First-principles data

Calculations on Zn substituting for Li in Li2LaAlO4 (space group I-42m) (1 in 8) with DFT-HSE06 (remark: doubtful: the cells may be in different spin or electronic states, so their differences needn't come from the stated change) yield a calculated widest gap in the density of states around E_F of 5.036 eV.